Calculated properties

Q: What does r2SCAN+rVV10 give for AuTaWTe5 (Pm, No. 6)?
A: The theoretical density is 9.02 g/cm3, the formation energy ΔEcp relative to the most competing phases is 60 meV/atom, the cohesive energy is 4.30 eV per atom and the density of states at the Fermi energy is 0.30 per eV per atom.

Q: What does r²SCAN give for V4CP2 (Pbam)?
A: The theoretical density is 5.46 g/cm3, the cohesive energy is 5.54 eV per atom and the density of states at the Fermi energy is 0.532 per eV per atom.

Q: What does r2SCAN+rVV10 give for CoRu2S6 (P-3)?
A: The theoretical density is 5.76 g/cm3, the formation energy ΔEcp relative to the most competing phases is 11 meV/atom, the cohesive energy is 4.74 eV per atom and the density of states at the Fermi energy is 0.15 per eV per atom.

Q: What does r2SCAN+rVV10 give for Bi2Sn3Te6 (R-3m, No. 166)?
A: The theoretical density is 6.91 g/cm3, the formation energy ΔEcp relative to the most competing phases is 23 meV/atom, the cohesive energy is 3.00 eV per atom and the density of states at the Fermi energy is 0.04 per eV per atom.

Task: estimate the r²SCAN result for HfMo2O6 (P21/c, No. 14).
Answer: theoretical density 7.53 g/cm3, formation energy ΔEcp relative to the most competing phases 108 meV/atom and cohesive energy 6.42 eV per atom

Task: estimate the r2SCAN+rVV10 result for ScSb3S6 (P4/mmm, No. 123).
Answer: theoretical density 4.58 g/cm3, formation energy ΔEcp relative to the most competing phases 290 meV/atom, cohesive energy 3.61 eV per atom and density of states at the Fermi energy 0.20 per eV per atom

Q: What does r²SCAN give for Ru7C (R-3m, No. 166)?
A: The theoretical density is 11.66 g/cm3, the formation energy ΔEcp relative to the most competing phases is 82 meV/atom, the cohesive energy is 6.38 eV per atom and the density of states at the Fermi energy is 0.68 per eV per atom.

Task: estimate the r2SCAN+U+rVV10 result for CoAl3O4F4 (Pmm2).
Answer: theoretical density 3.97 g/cm3 and formation energy ΔEcp relative to the most competing phases 118 meV/atom